* monoclinic Ba6GeO2 (space group C2/m): r2SCAN+rVV10 (remark: the magnetic order is undecided) magnetization M 0.0 Bohr magnetons per atom